DFT results

BeSe (P4_2/mnm), under uniaxial strain of -2% in the [001] direction by DFT (r2SCAN) → a 6.306 Å, lattice parameter c 3.596 Å, calculated density 4.087 g/cc, average nearest-neighbour interatomic distance 2.197 Å, d_min(Se–first shell) 2.197 Å, longest Se–X distance (X = first-shell neighbor) 2.264 Å [measured: unstrained BeSe (sphalerite, F-43m): density = 4.315 g/cm³]